NaAg2OsBr8 in P2/m | r²SCAN+rVV10 | average partial charge on sodium by Bader partitioning 0.87 e | average partial charge on silver by Bader partitioning 0.56 e | average partial charge on osmium by Bader partitioning 1.16 e | average partial charge on bromine by Bader partitioning -0.39 e